[r²SCAN] orthorhombic zirconium aluminum oxide (Zr3AlO) (#63), neutral vacant zirconium site (VZr) (15-fold site), supercell of 30 atoms: largest shift of a host atom = 0.221 Å
[r²SCAN] Li2ThTl2S4 (C2/m), neutral Tl interstitial, 36-atom cell: largest shift of a host atom = 0.630 Å